Calculated properties

Calculations on HfH(cyclo[CCHCHCHCH]) adsorbed on Hf/N-terminated HfN(100) with rev-vdW-DF2 yield a nearest-neighbour Hf_ads–N_surf distance of 2.10 angstrom, a nearest-neighbor distance from adsorbate Hf to surface Hf of 3.08 angstrom, a nearest-neighbour C_ads–Hf_surf distance of 2.27 angstrom, a nearest-neighbour H_ads–Hf_surf distance of 2.03 angstrom, a longest Hf-C bond length in the adsorbate of 2.59 angstrom and a r$_{max}$(C–C), adsorbate-internal bonds of 1.45 angstrom.